## Cr2VO5 (C2/c)
r2SCAN+U results
total magnetic moment per atom: 0.00 μB per atom

## NdIrSb (P6_3mc)
r²SCAN results
remark: 4f moments left out
total magnetic moment per atom: 0.00 μB per atom

## Li3ScIr2Sb2 (I-42d)
r²SCAN results
total magnetic moment per atom: 0.00 μB per atom

## AgAlSiTe4 (I-4)
r²SCAN results
total magnetic moment per atom: 0.00 μB per atom

## Sr(ClO3)2 (Fdd2)
r²SCAN results
total magnetic moment per atom: 0.00 μB per atom

## Zr2RuIrSn2 (P-4m2)
r²SCAN results
total magnetic moment per atom: 0.22 μB per atom

## GeI2 (P6_3mc)
r2SCAN+D4 results
total magnetic moment per atom: 0.00 μB per atom

## CsAgWSe4 (I-4)
HSEsol results
total magnetic moment per atom: 0.00 μB per atom

## CsAg3Te2 (C2/m)
r2SCAN+rVV10 results
total magnetic moment per atom: 0.00 μB per atom

## Co3Rh5 (P4/mmm)
r²SCAN results
total magnetic moment per atom: 1.13 μB per atom

## Cs3Pt2 (R-3c)
r2SCAN+rVV10 results
total magnetic moment per atom: 0.00 μB per atom

## Li4NH (I41/a)
r²SCAN results
total magnetic moment per atom: 0.00 μB per atom

## Cs3Cr3Sn2Bi6Sb (Pm)
r²SCAN results
total magnetic moment per atom: 0.00 μB per atom

## Na2BaSn (Pmmn)
GGA-PBE results
total magnetic moment per atom: 0.00 μB per atom

## YbNiSb2 (P4/nmm)
GGA-PBE results
total magnetic moment per atom: 0.00 μB per atom

## Mg2Si (P31m)
GGA-PBE results
total magnetic moment per atom: 0.00 μB per atom

## Mn3BC (Cmcm)
r²SCAN results
total magnetic moment per atom: 1.47 μB per atom

## BaFe2O2S2 (C2/m)
r²SCAN results
total magnetic moment per atom: 0.00 μB per atom

## Hf10B3Te6 (R-3m)
r2SCAN+rVV10 results
total magnetic moment per atom: 0.00 μB per atom

## fluorite-type LaH2 (Fm-3m)
r²SCAN results
total magnetic moment per atom: 0.00 μB per atom

## Cu2Cd3P10 (R3m)
GGA-PBE results
total magnetic moment per atom: 0.00 μB per atom

## YPt4Ga (P-6m2)
r²SCAN results
total magnetic moment per atom: 0.00 μB per atom

## KCoCl4 (I41/a)
r2SCAN+U results
total magnetic moment per atom: 0.00 μB per atom

## Y2Co9Ni6Cu2 (P63/mmc)
r²SCAN results
total magnetic moment per atom: 0.94 μB per atom